DFT (PBEsol) run on La2CoPdGe2N2 in P-4m2, #115 finished: volume = 16.3 Å³/atom
OFR2 run on HfTi5N5 (hafnium titanium nitride) in C2/m, #12, Zr_Ti (site 1 of 3), 10% Zr-doped finished: electronic DOS in a window of about ±0.4 eV centered on the Fermi energy = 0.466 states/eV per atom
DFT (PBEsol) run on (11-20)-oriented Sc3HfC2S2 surface in P3m1, #156, 8.5 Å thick film finished: E_surf = 2.07 J/m²
r2SCAN meta-GGA run on InSeS in P21/c, #14, Hg_In, 1-in-8 replacement finished: ΔE_sub = 2.20 eV
DFT (PBEsol) run on Ca2Zr3O8 (calcium zirconium oxide) in C2/m, #12 finished: wavenumber of the lowest-lying optical phonon at the Brillouin zone centre (negative if imaginary) = 106.0 1/cm, mean clamped-ion dielectric constant = 4.034, n_∞ (orientational average) = 2.009
DFT (PBEsol) run on Zr4CoPd in P4/mcc, (101) surface, 8.3 Å film finished: workfunction = 3.63 eV
DFT (PBEsol) run on Sr3AuSn3 in P-1, neutral Au-on-Sn antisite (next to 2 Sn), 28-atom cell finished: electronic DOS in a window of about ±0.4 eV centered on the Fermi energy = 0.429 states/eV per atom
MACE-MPA-0 (machine-learned potential) run on W5Ta3Mo in Imm2 finished: aggregate shear-wave velocity V_S = 2.646 km/s, θ_D from elastic constants = 346.0 K
DFT (PBEsol) run on TiCo2Al, (100) film, about 9 Å thick (on the ordered crystal's own axes) finished: calculated band gap = 0.00 eV
r2SCAN meta-GGA run on Zr2Zn3 in Cmcm, (001) surface, 4.2 Å film finished: E_surf = 1.60 J/m²
r2SCAN+rVV10 run on SnPtTe2S2 in P-1, #2 finished: directionally averaged hole effective mass (harmonic mean) = 0.325 m_0, median photon energy of the optical transitions = 2.481 eV, mixing energy relative to SnPtTe4 and SnPtS4 in the C2/m structure = 45.99 meV/atom
HISS+SOC run on MgSe2 (magnesium selenide) in C2/m, #12, (010)-oriented surface, 8.9 Å thick film (remark: doubtful: it includes the strain energy of another functional's geometry) finished: E_surf = 0.51 J/m²
r2SCAN meta-GGA run on (100)-oriented intermetallic FeRhCo2 surface in I-4m2, #119, 3.6 Å thick film finished: E_surf = 2.28 J/m²
r2SCAN+SOC run on intermetallic V3Ni in Pm-3n, #223, Bi_V, 1-in-24 replacement (remark: doubtful: it includes the strain energy of another functional's geometry) finished: ΔE_sub = 2.03 eV
r2SCAN meta-GGA run on intermetallic Mn2FeAl3 in P4/mmm, #123 finished: electronic DOS in a window of about ±0.2 eV centered on the Fermi energy = 0.606 states/eV per atom, spin polarization ratio near the Fermi energy = -16.37 %, maximum local spin moment = 2.521 μ_B
HSE06 hybrid DFT run on Sr3VN3 (strontium vanadium nitride) in Cmcm, #63, neutral Va_N (site 1 of 2), periodic cell with 28 atoms (remark: doubtful: differences from other cells or methods may come from unequal k-meshes, smearings or other settings) finished: maximum local spin moment = 1.059 μ_B
HSE06 hybrid DFT run on intermetallic Mg2Ru2Sn, (100) thin film, ≈10-Å-thick layer with the outermost Mg substituted by Zn, indices in the ordered crystal's lattice basis finished: calculated band gap = 0.00 eV
GW (G0W0 from PBEsol) run on CdSn3Zn2O6 (cadmium tin zinc oxide) in Pm, #6, neutral Vac_Sn (site 1 of 3), periodic cell with 24 atoms finished: calculated max. energy gap near E_F = 1.296 eV, calculated ε(lowest unoccupied) − ε(highest occupied) = 1.296 eV
DFT (PBEsol) run on CaNiSb2 (calcium nickel antimonide) in P4/nmm, #129, neutral Vac_Ca, periodic cell with 32 atoms finished: electronic DOS in a window of about ±0.4 eV centered on the Fermi energy = 0.587 states/eV per atom
DFT (PBEsol) run on BaLaPt8B2 in P6/mmm, neutral Pt vacancy (6-fold site), 36-atom cell finished: electronic DOS in a window of about ±0.4 eV centered on the Fermi energy = 0.396 states/eV per atom
DFT-LDA run on CsGaBiH (cesium gallium bismuth hydride) in P3m1, #156, (11-20)-oriented surface, 9.1 Å thick film (remark: doubtful: it includes the strain energy of another functional's geometry) finished: E_surf = 0.44 J/m²
BEEF-vdW run on intermetallic MgScRhZn in F-43m, #216 (remark: doubtful: it includes the strain energy of another functional's geometry) finished: formation energy = -0.51 eV/atom
WC run on Hf6CN5 in Cmmm, (010) surface, 20.4 Å film finished: workfunction = 2.13 eV
HSE06 hybrid DFT run on TiRuRhIn in F-43m, (110) surface, 6.6 Å film finished: electronic DOS in a window of about ±0.2 eV centered on the Fermi energy = 0.458 states/eV per atom